the aqueous half-reaction [SnF2(OH)2(H2O)2] + 2 H⁺ + 2 e⁻ ⇌ [SnF2(H2O)] + 3 H2O by ωB97M-V/SMD//B3LYP-D4 with 12 explicit outer waters plus a DLPNO-CCSD(T) correction found without them (remark: the method's mean absolute error on like measurements is 0.09 V) => standard electrode potential relative to the standard hydrogen electrode (SHE) 0.10 V
the aqueous half-reaction [CoF3(H2O)3] + e⁻ ⇌ [CoF3(H2O)2]⁻ + H2O by ωB97M-V/SMD//B3LYP-D4 with no outer waters and a literature proton hydration energy (remark: this method missed its lab check; the method's mean absolute error on like measurements is 0.49 V) => standard electrode potential relative to the standard hydrogen electrode (SHE) 1.51 V